DFT results

BaAg2SnSe3S (space group P1) / r2SCAN and r2SCAN+rVV10 / electronic contribution to the dielectric constant: 6.91 / lattice contribution to the permittivity ε_latt: 5.61 / refractive index: 2.63 / optical birefringence: 0.286 / sub-gap reflectivity R: 0.201 / αel: 34.2 Å³ per formula unit
Ni₉O₁₀ (space group P1̄, No. 2) / r2SCAN+U and HSE06 / electronic contribution to the dielectric constant: 5.87 / lattice contribution to the permittivity ε_latt: 6.20 / refractive index: 2.42 / optical birefringence: 0.184 / sub-gap reflectivity R: 0.173 / αel: 26.4 Å³ per formula unit
Rb2NiO2 (space group I4/mmm) / HSE06 hybrid DFT / electronic contribution to the dielectric constant: 2.80 / refractive index: 1.67 / optical birefringence: 0.173 / sub-gap reflectivity R: 0.063 / αel: 10.1 Å³ per formula unit
KHAs₂O₆ (space group P2₁/c, No. 14) / HSE06 hybrid DFT / electronic contribution to the dielectric constant: 2.65 / refractive index: 1.63 / optical birefringence: 0.051 / sub-gap reflectivity R: 0.057 / αel: 11.4 Å³ per formula unit
BiNiF₅ (space group C2/c, No. 15) / HSE06 hybrid DFT / electronic contribution to the dielectric constant: 2.61 / refractive index: 1.61 / optical birefringence: 0.044 / sub-gap reflectivity R: 0.055 / αel: 8.87 Å³ per formula unit
ScV₂O₆ (space group Cm, No. 8) / r2SCAN+U and HSE06 / electronic contribution to the dielectric constant: 4.10 / lattice contribution to the permittivity ε_latt: 11.4 / refractive index: 2.02 / optical birefringence: 0.111 / sub-gap reflectivity R: 0.115 / αel: 14.6 Å³ per formula unit
Al3AsTe3 (space group Cm) / HSE06 hybrid DFT / electronic contribution to the dielectric constant: 7.66 / refractive index: 2.77 / optical birefringence: 0.044 / sub-gap reflectivity R: 0.220 / αel: 33.0 Å³ per formula unit
ZrOSe (space group P213) / HSE06 hybrid DFT / electronic contribution to the dielectric constant: 7.72 / refractive index: 2.78 / optical birefringence: 0.000 / sub-gap reflectivity R: 0.222 / αel: 8.24 Å³ per formula unit
Ti3SnO8 (space group P2) / r2SCAN meta-GGA / electronic contribution to the dielectric constant: 5.88 / lattice contribution to the permittivity ε_latt: 38.3 / refractive index: 2.42 / optical birefringence: 0.170 / sub-gap reflectivity R: 0.173 / αel: 18.9 Å³ per formula unit
SrLu₂O₄ (space group Cmcm, No. 63) / HSE06 hybrid DFT / electronic contribution to the dielectric constant: 3.71 / refractive index: 1.93 / optical birefringence: 0.071 / sub-gap reflectivity R: 0.100 / αel: 11.2 Å³ per formula unit
KPrSiSe₄ (space group P2₁, No. 4) / r2SCAN and r2SCAN+rVV10 / electronic contribution to the dielectric constant: 5.09 / lattice contribution to the permittivity ε_latt: 4.75 / refractive index: 2.26 / optical birefringence: 0.303 / sub-gap reflectivity R: 0.149 / αel: 27.5 Å³ per formula unit
Gd5V2O12 (space group C2) / HSE06 hybrid DFT / electronic contribution to the dielectric constant: 4.35 / refractive index: 2.09 / optical birefringence: 0.167 / sub-gap reflectivity R: 0.124 / αel: 31.8 Å³ per formula unit
epsilon-Ag₂V₄O₁₁ / r2SCAN meta-GGA / electronic contribution to the dielectric constant: 6.47 / lattice contribution to the permittivity ε_latt: 27.3 / refractive index: 2.54 / optical birefringence: 0.252 / sub-gap reflectivity R: 0.190 / αel: 31.4 Å³ per formula unit
KLaS2 (space group R-3m) / r2SCAN and r2SCAN+rVV10 / electronic contribution to the dielectric constant: 4.39 / lattice contribution to the permittivity ε_latt: 7.20 / refractive index: 2.10 / optical birefringence: 0.262 / sub-gap reflectivity R: 0.125 / αel: 14.5 Å³ per formula unit
LiSrBO₃ (space group P2₁/c, No. 14) / r2SCAN meta-GGA / electronic contribution to the dielectric constant: 2.80 / lattice contribution to the permittivity ε_latt: 5.65 / refractive index: 1.67 / optical birefringence: 0.080 / sub-gap reflectivity R: 0.063 / αel: 6.27 Å³ per formula unit
SrAg₂S₂ (space group P3̄m1, No. 164) / r2SCAN meta-GGA / electronic contribution to the dielectric constant: 6.24 / lattice contribution to the permittivity ε_latt: 7.77 / refractive index: 2.50 / optical birefringence: 0.005 / sub-gap reflectivity R: 0.184 / αel: 16.9 Å³ per formula unit
AgNbO₃ (space group Cmcm, No. 63) / HSE06 hybrid DFT / electronic contribution to the dielectric constant: 6.27 / refractive index: 2.50 / optical birefringence: 0.012 / sub-gap reflectivity R: 0.184 / αel: 9.22 Å³ per formula unit
Ca₂N₂S (space group C2/c, No. 15) / HSE06 hybrid DFT / electronic contribution to the dielectric constant: 5.33 / refractive index: 2.31 / optical birefringence: 0.448 / sub-gap reflectivity R: 0.156 / αel: 12.2 Å³ per formula unit
KDP-type NH₆AsO₄ / HSE06 hybrid DFT / electronic contribution to the dielectric constant: 2.40 / refractive index: 1.55 / optical birefringence: 0.084 / sub-gap reflectivity R: 0.046 / αel: 8.51 Å³ per formula unit [lab value: refractive index = 1.53 (at 486.1 nm, along c)]
Ba(SCN)Cl (space group P21/m) / HSE06 hybrid DFT / electronic contribution to the dielectric constant: 3.16 / refractive index: 1.78 / optical birefringence: 0.291 / sub-gap reflectivity R: 0.078 / αel: 11.8 Å³ per formula unit
Sr2Cu2SeSF2 (space group P4mm) / r2SCAN meta-GGA / electronic contribution to the dielectric constant: 5.11 / lattice contribution to the permittivity ε_latt: 7.30 / refractive index: 2.26 / optical birefringence: 0.362 / sub-gap reflectivity R: 0.149 / αel: 19.3 Å³ per formula unit
ZnH4C4O4 (space group C2) / r2SCAN meta-GGA / electronic contribution to the dielectric constant: 2.45 / lattice contribution to the permittivity ε_latt: 1.40 / refractive index: 1.57 / optical birefringence: 0.128 / sub-gap reflectivity R: 0.049 / αel: 10.6 Å³ per formula unit
Sr2Sb2O2Se3 (space group C2/m) / r2SCAN meta-GGA (remark: has imaginary modes) / electronic contribution to the dielectric constant: 9.79 / refractive index: 3.13 / optical birefringence: 1.537 / sub-gap reflectivity R: 0.266 / αel: 38.4 Å³ per formula unit / wavenumber of the highest-lying longitudinal polar phonon: 634 cm^-1
RbCO2N4 (space group C2/c) / HSE06 hybrid DFT / electronic contribution to the dielectric constant: 2.91 / refractive index: 1.71 / optical birefringence: 0.602 / sub-gap reflectivity R: 0.068 / αel: 10.6 Å³ per formula unit